First-principles data

We ran r2SCAN on ordered MgS₀.₂₅Te₀.₇₅ in R3m, No. 160 (remark: without LO-TO splitting) and found that its highest optical phonon frequency at Γ is 364 cm-1.